{"formula": "monoclinic Rb2NaCrO4", "sg": "P2_1", "xc": "r2SCAN+U", "spontaneous magnetization [T]": 0.084}
{"formula": "tetragonal Mn2Ni9Zn", "sg": "P4/mmm", "xc": "r²SCAN", "spontaneous magnetization [T]": 1.05, "spin polarization at the Fermi level [%]": -35}
{"formula": "cubic Ti2FeIr", "sg": "Fm-3m", "xc": "r²SCAN", "spontaneous magnetization [T]": 0.18, "spin polarization at the Fermi level [%]": 52}
{"formula": "monoclinic Rb8Co3O8", "sg": "C2/m", "xc": "r2SCAN+U", "spontaneous magnetization [T]": 0.29}
{"formula": "rhombohedral Gd2PtBr2", "sg": "R-3m", "xc": "r2SCAN+rVV10", "spontaneous magnetization [T]": 1.26, "spin polarization at the Fermi level [%]": -41}
{"formula": "cubic MnFeSi2", "sg": "Fm-3m", "xc": "r²SCAN", "spontaneous magnetization [T]": 0.14, "spin polarization at the Fermi level [%]": -50}
{"formula": "orthorhombic MgCrO3", "sg": "Pnma", "xc": "r2SCAN+U", "spontaneous magnetization [T]": 0.50}
{"formula": "MnCrBr6", "sg": "C2/m", "xc": "r2SCAN+U+rVV10", "spontaneous magnetization [T]": 0.36, "spin polarization at the Fermi level [%]": 100}